Computed values

| Formula | Symmetry | System | Method | Remark | Defect formation energy [eV] |
|---|---|---|---|---|---|
| GeSi5N8 | I-4 | neutral N vacancy (next to 1 Ge and 2 Si), 28-atom cell, from the pure elements | PBEsol+D3(BJ) | doubtful: it includes the strain energy of another functional's geometry | 4.6 |